Compound  Space group  Functional  Density [g/cm³]  Energy above competing phases [meV/atom]  Cohesive energy [eV/atom]  States at Fermi level [per eV per atom]
HfBaTe2  P6_3/mmc  r²SCAN  7.49  327  4.37  0.65